Computed values

1. Mg$_3$Y$_3$CuSi$_2$ [P$\bar{6}$2m], Y-site Hf, 1-in-9 replacement: GGA-PBEsol energy of substitution 0.97 eV
2. Hf4Zr3Ti [Pmn21], Sc substituting for Zr (site 1 of 2), 1 in 12: r2SCAN-L (remark: doubtful: it includes the strain energy of another functional's geometry) energy of substitution -0.07 eV